{"compound": "α-quartz SiO2", "space_group": "P3221", "system": "Sn on Si's site next to a vacancy of Si, charge 0, atom: O with 1 Si at 1.58 Å and 1 Sn at 1.91 Å, 1.9 Å from the defect", "method": "r2SCAN meta-GGA", "QTAIM atomic charge of O in the ground state [e]": -1.46, "O Bader charge variation ΔQ with respect to the perfect lattice [e]": 0.16}